Calculated properties

Formula	Space group	Case	Method	Result
MgZnSn2O6	R3	-	LDA	lattice constant a 5.247 Å; lattice constant c 13.93 Å; density 6.348 g/cm³; mean distance to the nearest neighbour 2.020 Å
Hf$_{2}$N$_{2}$O	C2/c	-3% biaxial strain parallel to (001)	r2SCAN	lattice constant a 9.226 Å; lattice constant b 5.222 Å; lattice constant c 5.793 Å; density 11.13 g/cm³; mean distance to the nearest neighbour 2.046 Å; shortest distance from O to its first shell of neighbours 2.086 Å
CsScSeTe	Pmm2	-	PBE	lattice constant a 4.412 Å; lattice constant b 4.712 Å; lattice constant c 8.536 Å; density 3.597 g/cm³; mean distance to the nearest neighbour 2.885 Å
GaAlNP	P3m1	-	PBEsol	lattice constant a 3.459 Å; lattice constant c 5.801 Å; density 3.914 g/cm³; mean distance to the nearest neighbour 2.058 Å